Within DFT-HSE06, CuAt [I4/m] is found to have a calculated bandgap energy of 1.12 eV. ordered Mg<sub>0.5</sub>Zn<sub>0.5</sub>TiO<sub>3</sub> [C2/c] was studied in DFT-HSE06, where its calculated bandgap energy equals 5.06 eV. NbTiCAs [P6<sub>3</sub>mc] was studied in DFT-r2SCAN, where its calculated bandgap energy equals 0.00 eV. Within DFT-HSE06, Pd<sub>2</sub>Se<sub>3</sub> [Pbcn] is found to have a calculated bandgap energy of 0.00 eV.